First-principles data

optB88-vdW//rev-vdW-DF2 gives the reaction IrF6(g) + (CH3)3CNH2(g) → Ir(s) + CH3CCH(g) + HCN(g) + 6 HF(g) (remark: this method missed its lab check, putting depositions too far uphill) an electronic reaction energy of -0.33 eV, a reaction free energy with each gas at 1 bar (200 °C) of -5.02 eV, a reaction free energy with each gas at 1 bar (300 °C) of -5.91 eV and a reaction free energy with each gas at 1 bar (400 °C) of -6.80 eV.

HISS predicts that amorphous InGaZnO4 with an O vacancy, quenched at a rate of 3 K/ps (168-atom supercell, sample 1, E_F at the CBM, referenced to ½O2) (remark: a learned potential made the glass; not checked against measurements; corrected for the glass's own relaxation) has a formation energy at the most stable site (charge +2) of 3.50 eV.

PBE0-D3(BJ) predicts that the gas-phase reaction Fe(C6H6)(C4H6) → Fe(C6H6) + butadiene (C4H6: butadiene) (remark: not checked against measurements; the functionals disagree widely) has a bond dissociation enthalpy at 298 K of 208.2 kJ/mol and a reaction entropy at 298 K and 1 bar of 198 J/(mol K).

r²SCAN gives ZnO (P63mc) at a doping level of 2.6×10²¹ cm⁻³ (6.25% substitution of Zn by Ga) (neutral dopants in a periodic supercell, undoped r2SCAN lattice parameters) (remark: the same calculation in HSE06 missed its lab check) a change from spin-orbit coupling in the optical effective mass (undoped host with as many electrons in rigid bands) of 0.0 %.

ωB97M-V//ωB97X-D3(BJ) gives gaseous CoCl2(OH)⁺ (rearranged, cation of: dichloro(hydroxo)cobalt) a ground-state spin multiplicity of 4.

rev-vdW-DF2 predicts that the reaction C6H6* → cyclo[CCHCHCHCHCH]* + H* on Si-terminated tetragonal MoSi2(112) (remark: this method missed its lab check) has an activation barrier from the adsorbed reactant of 1.30 eV and an energy of the transition state relative to the gas-phase reactant of 0.43 eV.

r2SCAN+rVV10 gives Me2NH/Co(0001) (clean surface) (intact molecule, surface coverage 1.19 nm^-2) a deformation energy of the surface of 0.15 eV, a deformation energy of the adsorbate of 0.03 eV, an interaction energy of the deformed adsorbate and surface of -1.42 eV and a nonlocal dispersion term of the adsorption energy of -0.35 eV.

scalar-relativistic r2SCAN predicts that an isolated pair of neutral O and Cu atoms (lowest electronic state found, positive if the Cu end is positive) has a dipole moment (0.125 Å apart) of -0.84 D, a dipole moment (0.15 Å apart) of -0.24 D, a dipole moment (0.2 Å apart) of 0.16 D, a dipole moment (0.25 Å apart) of 0.39 D, a dipole moment (0.3 Å apart) of 0.84 D and a dipole moment (0.35 Å apart) of 0.70 D.

DD-PBE0 on HSE06 geometries predicts that the O vacancy (VO) in theta-Al2O3 (charge +1, spin 1/2, on the O site with 3 Al at a mean 1.83 Å, about Cs symmetry, nucleus: O with 4 Al at 1.84 to 1.99 Å, 4.19 Å from the atom with the most spin) (remark: this charge is never the stable one) has an isotropic ¹⁷O hyperfine coupling a of -22.4 MHz, an axial ¹⁷O hyperfine coupling b (A∥ = a + 2b) of -3.29 MHz, a quadrupole coupling eQVzz/h of ¹⁷O of -1.80 MHz and a net spin on the atom (in its Voronoi cell) of 0.025 electrons.

transition-state theory on rev-vdW-DF2//r2SCAN+rVV10 predicts that the reaction O-H* + Hf(NMe2)4 → O-Hf(NMe2)3* + HNMe2 (Hf(NMe2)4 = tetrakis(dimethylamido)hafnium) at a full inhibitor layer of acetic acid (bound by AcOH + OH* → C2H3O2* + H2O; 3.4 per nm²), less one molecule per cell, on OH-terminated amorphous SiO2 (4.1 OH nm⁻²) (10 Pa gas pressure, 1.45 nm² cell) (remark: not checked against measurements; from a constrained structure, not a true saddle; one patch of a glass that a learned potential made; the slab has a lower form; with estimated vibrations) has a log10 of the net rate per site in s⁻¹, ignoring competing reactions (150 °C) of 2.3, a log10 of the net rate per site in s⁻¹, ignoring competing reactions (250 °C) of 0.9 and a log10 of the net rate per site in s⁻¹, ignoring competing reactions (350 °C) of -0.1.

r²SCAN predicts that oxygen interstitial defect in a-In-Zn-O, In/Zn = 1/1 (charge -2, as an oxide ion, with O bonded to Zn at 1.94 Å, In at 2.18 Å, In at 2.39 Å, In at 2.47 Å) (remark: a learned potential made the glass) has a highest harmonic wavenumber of the defect's atoms, with the host held of 495 cm-1 and a Bader charge of that O of -1.30 e.

r²SCAN predicts that a Zn atom (bonded to 4 O at 1.96 to 2.08 Å) in amorphous 2:1:3 indium-gallium-zinc oxide (defect-free, melt-quenched sample 1) (remark: such values missed their lab check; a learned potential made the glass; the sign means little, as η is near 1) has a quadrupole coupling C_Q of ⁶⁷Zn of 18.4 MHz and a field-gradient asymmetry η of 0.96.

RPBE//rev-vdW-DF2 predicts that the surface reaction CH3NH_ads → CH2NH_ads + H_ads on single-crystal Mo(110) (remark: not checked against measurements) has a reaction energy (each species adsorbed separately) of -0.38 eV.

ωB97X-D3(BJ) predicts that the gas-phase oxidative addition Ru(dmbd)(CO)2 + CH3OH → RuH(CH3O)(dmbd)(CO)2 (dmbd: 2,3-dimethylbutadiene) has a Hirshfeld charge on the Ru in the first reactant of 0.30 e, a O-H distance (reacting bond in the second reactant) of 0.96 Å, a O-H Mayer bond order (reacting bond in the second reactant) of 0.98 and a Hirshfeld charge on the O in the second reactant of -0.26 e.

dielectric-dependent range-separated hybrid r2SCAN predicts that the O_B–H_ad complex in free-standing monolayer h-BN has a most stable charge with Fermi level in mid gap of 0.00 e, a highest stable charge of 1 e and a lowest stable charge of -1 e.

r2SCAN with semicore states predicts that a Zn atom (bonded to 6 O at 1.95 to 2.46 Å) in amorphous 2:1:2 indium-gallium-zinc oxide (defect-free, melt-quenched sample 4) (remark: such values missed their lab check; a learned potential made the glass) has a quadrupole coupling C_Q of ⁶⁷Zn of -26.6 MHz.